Calculated properties

| crystal | system | theory | remark | result |
|---|---|---|---|---|
| silver solute at the Σ11[1-10](113) symmetrical tilt grain boundary in face-centered cubic rhodium | one solute per 0.84 nm² of boundary area | RPBE | the same calculation in r2SCAN missed its lab check | lowest segregation energy, referenced to a substitutional site in bulk Rh (negative values favour segregation) -0.34 eV |
| F at the Rh(111)‖3C-SiC(111) coincidence interface, SiC being Si-terminated | substitutional solute on the Rh sublattice at 2.6 Å from the interfacial plane, 0.75 nm² per solute, 4:3 supercell matching, rotation 30°, in-plane strain in SiC of 0.7% and 0.7% | r2SCAN | not checked against measurements; an idealized interface, with no sites tried inside the SiC; the solute relaxes over 1 Å off that site | segregation energy from substitutional solution in bulk rhodium (negative when the solute is bound) -0.55 eV |
| Sn at the coincidence interface of Rh(111) with Al-terminated α-Al2O3(0001) | one solute atom per 0.75 nm², matched at 3:1 surface cells, rotated by 30°, Al2O3 strained by -2.2% and -2.2% | PBEsol | not checked against measurements; an idealized interface, with no sites tried inside the Al2O3; the cell's two interfaces act on each other across the thin layer; a lower structure may exist; a lower, rearranged form isn't counted | lowest segregation energy, referenced to a substitutional site in bulk Rh (negative values favour segregation) -0.24 eV |
| S at the coincidence interface of Rh(111) with β-Si3N4(0001) | most stable interstitial site, one solute atom per 1.56 nm², matched at 25:3 surface cells, rotated by 30°, Si3N4 strained by 2% and 2% | r2SCAN | not checked against measurements; an idealized interface, with no sites tried inside the Si3N4 | segregation energy from substitutional solution in bulk rhodium (negative when the solute is bound) -0.76 eV |